- bare buckled-dimer Si(100)-p(2×2) vs a-HfO<sub>2</sub> (6.7 OH/nm²), initial uptake of Si2H6 with no inhibitor, precursor pressure of 10 Pa: transition-state theory on HSE06-D3(BJ)//r²SCAN+rVV10 (no better than guessing on published processes) (remark: r2SCAN+rVV10 missed its lab check on sticking probabilities; first steps on ideal surfaces, not a film's selectivity; one patch of a glass that a learned potential made; this approach missed its lab check on selectivity) log10 of the ratio of the uptake rate on bare Si to that on HfO<sub>2</sub> at 400 °C 4.1